Calculated properties

compound  system  functional  remark  result
reaction 1/2 [RhCl(CO)2]2(g) + 1/3 H2(g) → Rh(s) + 2 CO(g) + 2/3 HCl(g) + 1/3 Cl(g)  -  RPBE//rev-vdW-DF2  this method missed its lab check, putting depositions too far uphill  Gibbs reaction energy at 400 °C, all gases at 1 bar each 0.32 eV
reaction 2 Ru(Me-amd)2(CO)2(g) + 4 SiHCl3(g) → Ru2Si3(s) + SiCl4(g) + 4 CH3NCCH2(g) + 4 HCN(g) + 4 CO(g) + 4 H2(g) + 8 HCl(g)  Me-amd: N,N'-dimethylacetamidinate  optB88-vdW//rev-vdW-DF2  this method missed its lab check, putting depositions too far uphill  Gibbs reaction energy at 400 °C, all gases at 1 bar each 0.70 eV
reaction 4 Al(C2H5)3(g) + TiCl4(g) → Ti(s) + 4 Al(C2H5)2Cl(g) + 4 C2H4(g) + 2 H2(g)  -  optB88-vdW//rev-vdW-DF2  this method missed its lab check, putting depositions too far uphill  Gibbs reaction energy at 200 °C, all gases at 1 bar each -0.17 eV; Gibbs reaction energy at 300 °C, all gases at 1 bar each -0.83 eV; Gibbs reaction energy at 400 °C, all gases at 1 bar each -1.48 eV
overall reaction Ni(PF3)4 (g) + SiH2Cl2 (g) → NiSi (s) + 4PF3 (g) + 2HCl (g)  -  rev-vdW-DF2  this method missed its lab check, putting depositions too far uphill  Gibbs reaction energy at 200 °C, all gases at 1 bar each -0.85 eV; Gibbs reaction energy at 300 °C, all gases at 1 bar each -1.44 eV; Gibbs reaction energy at 400 °C, all gases at 1 bar each -2.03 eV
deposition of solid Mo from gaseous Mo(PF3)6 and CH3CH2OH by Mo(PF3)6 + 18 CH3CH2OH → Mo + 18 CH3CHO + 6 PH3 + 18 HF, with all other species gaseous  -  optB88-vdW//rev-vdW-DF2  this method missed its lab check, putting depositions too far uphill  Gibbs reaction energy at 400 °C, all gases at 1 bar each -0.43 eV